* CaIn2P2 (R-3m): PET-OMat-S+D3(BJ) (machine-learned potential) formation energy -0.62 eV per atom
* vacancy-ordered double perovskite Cs2ZrBr6 (Fm-3m): r2SCAN+D3(BJ) formation energy -2.12 eV per atom [lab value: formation enthalpy = -1665 kJ/mol (298 K)]
* CsBe4P3 (P4/mmm): r2SCAN meta-GGA formation energy -0.46 eV per atom
* Mg2CdZnTeSe3 (Pmm2): r2SCAN meta-GGA formation energy -1.04 eV per atom
* Na2SiN2 (C2/m): RPA@r2SCAN formation energy -0.21 eV per atom
* Sr2BiCl (R-3m): HSE06 hybrid DFT formation energy -1.57 eV per atom
* LuCoSi (P4/nmm): PET-OMat-S (machine-learned potential) formation energy -0.76 eV per atom
* Mg4SnS3Se2 (Imm2): r2SCAN meta-GGA formation energy -1.29 eV per atom